First-principles data

1. InGaZnO$_{4}$ in a low-density amorphous state at 4.75 g/cm³, O atom (bonded to 1 In, 1 Ga and 1 Zn; 3.84 Å from the defect) at an O vacancy holding one H (charge -1; as H on metal; the missing O was bonded to 2 In, 1 Ga and 1 Zn; nearest metals In at 1.7 Å, Ga at 2.0 Å, In at 2.4 Å, Zn at 2.7 Å and Zn at 3.4 Å): LAK on r2SCAN geometries (remark: such values missed their lab check; a learned potential made the glass; it may ionize in a larger cell; metals trap two of the electrons, and in HSE06 such forms are almost never as stable as charge +1) oxygen-17 quadrupolar coupling C_Q 4.42 MHz